Simulation summary

hexagonal tungsten gallium carbide W3GaC2 (P63/mmc) / r²SCAN / B_0 258 GPa
orthorhombic intermetallic TaMoCo3Al3 (Pmm2) / HSE06 / cell volume per atom 14 Å³ per atom
Au2In4Sn (I4mm) / OFR2 (remark: doubtful: it includes the strain energy of another functional's geometry) / formation energy per atom -0.1 eV/atom
K2SiAsP (Ima2) / r²SCAN / cell volume per atom 28 Å³ per atom
cubic intermetallic WPt7 (Fm-3m) / HSE12s / lowest zone-centre optic mode frequency (negative when imaginary) -36.95 1/cm
monoclinic C6HCl2N3O6 (C2) / HSE06+BSE / binding energy E_b of the lowest-energy direct exciton 3.606 eV / lowest dipole-allowed exciton energy 2.719 eV
hexagonal intermetallic Co4PdCu (P-6), same cell size and shape as Co4NiCu / HSEsol / calculated band gap E_g 0.0 eV
hexagonal iron monosilicide (P63/mmc), hexagonal wurtzite as starting point / PBEsol / cell volume per atom 15 Å³ per atom